Calculated properties

trigonal MoW5 (P-3m1, no. 164), using the Ta5Mo cell parameters
functional: DFT-PBEsol
bulk resistivity at room temperature: 7.9 μΩ-cm

hexagonal Hf2N6NbTi3 (P-6m2, no. 187)
functional: DFT (r2SCAN)
bulk resistivity at room temperature: 54.1 μΩ-cm

Hf4N2AsTe (P-6m2), on the lattice of Hf4C2AsTe
functional: DFT (r2SCAN)
bulk resistivity at room temperature: 56.7 μΩ-cm

orthorhombic MoNi2Ru (Pmm2, no. 25)
functional: DFT-PBEsol
bulk resistivity at room temperature: 24.3 μΩ-cm

orthorhombic Al2TaTi (Cmmm, no. 65)
functional: DFT-PBEsol
bulk resistivity at room temperature: 17.5 μΩ-cm

hexagonal AgAl4 (P-6m2, no. 187)
functional: DFT-PBEsol
bulk resistivity at room temperature: 7.9 μΩ-cm

tetragonal NbW3 (P4/mmm, no. 123)
functional: DFT (r2SCAN)
bulk resistivity at room temperature: 4.1 μΩ-cm

VPd2Ag (P4/mmm)
functional: DFT-PBEsol
bulk resistivity at room temperature: 20.6 μΩ-cm